Calculated properties

reaction Ru(CH2CHCHCH2)(PhEt)* → Ru(CH2CHCHCH)(PhEt)* + H* on Ru(0001), PhEt: ethylbenzene; RPBE//rev-vdW-DF2 (remark: this method puts whole depositions too far uphill); surface reaction energy ΔE, each adsorbate in its own cell: -1.14 eV
CH3* → CH2* + H* on Mo(321); rev-vdW-DF2 (remark: not checked against measurements); surface reaction energy ΔE, each adsorbate in its own cell: -0.08 eV